DFT results

Q: What does r²SCAN give for MnRh (Pm-3m)?
A: The electronic density of states near the Fermi level (within about 0.2 eV) is 0.835 states/eV per atom, the mean Fermi velocity ⟨vF⟩ is 4.005 10⁵ m/s, the spin polarization near EF is 67.47 % and the largest single-site spin moment (m_max) is 3.720 μ_B.
Experiment gives MnRh (tetragonal CuAu (L1_0) type, P4/mmm) an ordered moment of 2.3 μB (for Mn, 77 K, neutron diffraction).